Calculated properties

formula, system, theory, remark, ¹¹⁵In isotropic hyperfine coupling constant [MHz], ¹¹⁵In hyperfine interaction along the principal axis of weakest coupling [MHz], ¹¹⁵In A-tensor principal value (middle by absolute value) [MHz], ¹¹⁵In A-tensor principal value (largest by absolute value) [MHz]
"InGaZnO4 (amorphous, low density, 5.24 g/cm³)", "In atom (neighbours O at 2.11, 2.13, 2.14, 2.17, 2.24 and 2.26 Å; nearest metal In at 2.98 Å; 3.39 Å from the defect) at interstitial H (charge 0; as H on metal; nearest metals Zn at 1.7 Å, Zn at 2.3 Å, Zn at 2.9 Å, Ga at 3.1 Å and In at 3.4 Å)", r²SCAN, a learned potential made the glass; this method's Ga and In couplings were 30 to 70% too small in two measured radicals; the isotropic part lacks core polarization; this form is never the stable one in HSE06, -23.4, -23.0, -23.6, -23.8